PBE+D3(BJ) run on Mo₂W₂S₅Te₃ (space group Cm, #8), +1.5% biaxial (010) strain at constant perpendicular cell length finished: hole conductivity effective mass (directional harmonic mean) = 1.206 m₀, energy difference ΔE with respect to the unstrained lattice = 3.261 meV per atom, mean in-plane normal stress in the tension-positive convention = 1.754 GPa
GGA-PBEsol run on AlGaIn₂O₆ (space group P6̄m2, #187), uniaxially strained by +1.6% along [0001] (remark: doubtful) finished: hole conductivity effective mass (directional harmonic mean) = 1.911 m₀
LDA run on CaSnZn2O4 (space group C2/m) (remark: doubtful) finished: hole conductivity effective mass (directional harmonic mean) = 1.399 m₀
PBE+D3(BJ) run on GaB₃N₃P (space group P3m1, #156) finished: hole conductivity effective mass (directional harmonic mean) = 0.562 m₀
RPBE run on Zn₂MgO₃ (space group Cmc2₁, #36), sheared by +1.5% between the [010] and [100] axes finished: hole conductivity effective mass (directional harmonic mean) = 0.834 m₀, energy difference ΔE with respect to the unstrained lattice = 0.453 meV per atom, shear stress = 0.545 GPa
GFN1-xTB (tight binding) run on WSSe (space group P6̄m2, #187), (0001) in-plane biaxial strain of +1% (remark: doubtful) finished: hole conductivity effective mass (directional harmonic mean) = 1.148 m₀
r2SCAN+rVV10 run on GeSSe (space group P3m1, #156) (remark: doubtful) finished: hole conductivity effective mass (directional harmonic mean) = 0.522 m₀
GGA-PBEsol run on PbHfSr₂O₆ (space group Fm3̄m, #225), pressure: 1.5 GPa (remark: doubtful) finished: hole conductivity effective mass (directional harmonic mean) = 1.203 m₀
GLLB-SC run on ferroelectric NbLiO₃, (112̄0) in-plane biaxial strain of +3% (remark: doubtful) finished: hole conductivity effective mass (directional harmonic mean) = 2.708 m₀
GGA-PBEsol run on Si₂N₂O (space group Cmc2₁, #36), (100) in-plane biaxial strain of +2% finished: hole conductivity effective mass (directional harmonic mean) = 2.241 m₀, energy difference ΔE with respect to the unstrained lattice = 8.177 meV per atom, mean in-plane normal stress in the tension-positive convention = 5.683 GPa
PBE+D4 run on α-quartz SiO2 (space group P3121), +1.5% biaxial strain in the (0001) plane (remark: doubtful) finished: hole conductivity effective mass (directional harmonic mean) = 3.528 m₀
GGA-PBE run on Sc₄PO₄Cl (space group C2/m, #12) (remark: doubtful) finished: hole conductivity effective mass (directional harmonic mean) = 0.592 m₀
r²SCAN run on CaSrS₂ (space group P4/mmm, #123) finished: hole conductivity effective mass (directional harmonic mean) = 0.542 m₀, VRH shear modulus G = 38.36 GPa, VRH Young's modulus = 93.79 GPa, C11 = 104.7 GPa, C12 = 43.05 GPa
PBE+D4 run on AlPN2, sheet, +0.8% biaxial strain in its plane (remark: doubtful) finished: hole conductivity effective mass (directional harmonic mean) = 1.594 m₀
LDA run on TiMg₂GeO₆ (space group R3, #146) finished: hole conductivity effective mass (directional harmonic mean) = 1.553 m₀
AM05 run on Na3GaF6 (space group Fm-3m) (remark: doubtful) finished: hole conductivity effective mass (directional harmonic mean) = 3.226 m₀
GFN1-xTB (tight binding) run on AlB7N8 (space group Fmm2) (remark: doubtful: it relaxed to a cell whose proportions differ from the given one's by over 8%) finished: hole conductivity effective mass (directional harmonic mean) = 1.026 m₀
r²SCAN run on Hf₂LaKO₆ (space group Pmm2, #25) (remark: doubtful) finished: hole conductivity effective mass (directional harmonic mean) = 1.826 m₀
r²SCAN run on Cd₂SSe (space group Cm, #8), sheared by +1.5% between the [100] and [010] axes finished: hole conductivity effective mass (directional harmonic mean) = 0.344 m₀, energy difference ΔE with respect to the unstrained lattice = 0.273 meV per atom, shear stress = 0.212 GPa
GGA-PBEsol run on Al₃P₂As (space group P3m1, #156) finished: hole conductivity effective mass (directional harmonic mean) = 0.308 m₀, VRH shear modulus G = 43.61 GPa, VRH Young's modulus = 111.1 GPa, C11 = 148.6 GPa, C12 = 52.98 GPa
GGA-PBE run on Al₂PAs (space group R3m, #160) finished: hole conductivity effective mass (directional harmonic mean) = 0.277 m₀, VRH shear modulus G = 43.33 GPa, VRH Young's modulus = 108.9 GPa, C11 = 140.4 GPa, C12 = 46.06 GPa
r²SCAN run on SnTiBa₂O₆ (space group Amm2, #38) (remark: doubtful) finished: hole conductivity effective mass (directional harmonic mean) = 1.103 m₀
r²SCAN run on In₂Sc₅N₇ (space group R3̄m, #166), +2.25% biaxial (0001) strain at constant perpendicular cell length finished: hole conductivity effective mass (directional harmonic mean) = 0.604 m₀
PW91 run on Mg2Zn4SSe5 (space group P3m1) finished: hole conductivity effective mass (directional harmonic mean) = 0.393 m₀
r²SCAN run on GaScN₂ (space group P3m1, #156) finished: hole conductivity effective mass (directional harmonic mean) = 2.507 m₀
rev-vdW-DF2 run on ZnScInO₄ (space group R3m, #160) finished: hole conductivity effective mass (directional harmonic mean) = 1.822 m₀
GGA-PBEsol run on WZrBi₂O₈ (space group C2, #5), (010) in-plane biaxial strain of +2.4% finished: hole conductivity effective mass (directional harmonic mean) = 0.848 m₀, energy difference ΔE with respect to the unstrained lattice = 12.06 meV per atom, mean in-plane normal stress in the tension-positive convention = 6.174 GPa
mBJ run on Li2InBiS4 (space group C2/m) finished: hole conductivity effective mass (directional harmonic mean) = 0.684 m₀
LDA run on InGa3Se2S2 (space group P3m1), +1% biaxial strain in the (0001) plane finished: hole conductivity effective mass (directional harmonic mean) = 0.208 m₀, energy difference ΔE with respect to the unstrained lattice = 1.684 meV per atom, mean in-plane normal stress in the tension-positive convention = 1.145 GPa
GGA-PBEsol run on Zn₂MgTe₃ (space group Imm2, #44), +3% biaxial (001) strain at constant perpendicular cell length finished: hole conductivity effective mass (directional harmonic mean) = 0.234 m₀, energy difference ΔE with respect to the unstrained lattice = 15.11 meV per atom, mean in-plane normal stress in the tension-positive convention = 2.551 GPa
rev-vdW-DF2 run on HgRb₄P₂ (space group R3̄m, #166), in the K₄HgP₂ lattice finished: hole conductivity effective mass (directional harmonic mean) = 1.455 m₀
r2SCAN+D3(BJ) run on Ga₂SeS (space group P3m1, #156) finished: hole conductivity effective mass (directional harmonic mean) = 0.412 m₀